{"formula": "hydroxyl-covered monoclinic ZrO2(-111) with a bridging OH density of 4.5 × 10¹⁴ cm⁻²", "case": "surface Zr atom (bonded to 6 O, and to O of the adsorbate; 1.7 Å below the adsorbate-free surface's top heavy atom) beside intact adsorbed BuOH, θ = 0.75 nm⁻²", "xc": "r2SCAN+rVV10", "remark": "a bond of the surface opens", "minimum bond distance r_min(Zr–O) [Å]": 2.07, "longest Zr–O bond length [Å]": 2.24, "r(Zr_surf–O_ads) [Å]": 2.23}